DFT results

| Formula | System | Functional | Shortest O–Mo interatomic distance [Å] | Bader-analysis charge state of the oxygen solute (negative = electrons gained) [e] | Voronoi polyhedron volume of the O impurity [Å3] |
|---|---|---|---|---|---|
| interstitial oxygen at the 48.9° (1 -4 0)/(-10 -2 7) asymmetric Σ51 grain boundary in bcc Mo | MLFF-screened site, rank 36 out of 121 counting from the most stable, areal solute concentration 0.81 atoms/nm² | r²SCAN | 2.11 | -1.23 | 11.8 |